Calculated properties

HSE06 on r²SCAN geometries run on amorphous InGaZnO4 with a low mass density of 5.24 g cm⁻³, O atom (bonded to 3 In and 1 Zn; 3.37 Å from the defect) at an O vacancy holding one H (charge -1; as H on metal; the missing O was bonded to 2 In and 1 Zn; nearest metals In at 1.6 Å, In at 1.8 Å, Zn at 2.2 Å, Zn at 2.6 Å and In at 3.4 Å) (remark: such values missed their lab check; a learned potential made the glass; metals trap two of the electrons, and in HSE06 such forms are almost never as stable as charge +1; the sign means little, as η is near 1) finished: quadrupole coupling C_Q of ¹⁷O = -3.68 MHz
DFT (r2SCAN) run on amorphous In-Ga-Zn oxide (In:Ga:Zn = 5:1:3), O atom (bonded to 4 In; 3.03 Å from the defect) at interstitial H (charge -1; as a hydroxyl; nearest metals Ga at 2.4 Å, Ga at 2.6 Å, Zn at 2.6 Å, In at 2.7 Å and In at 2.8 Å) (remark: such values missed their lab check; a learned potential made the glass; it may ionize in a larger cell; metals trap two of the electrons, and in HSE06 such forms are almost never as stable as charge +1; includes a lasting rearrangement of the glass; the sign means little, as η is near 1) finished: quadrupole coupling C_Q of ¹⁷O = 1.46 MHz, field-gradient asymmetry η = 0.97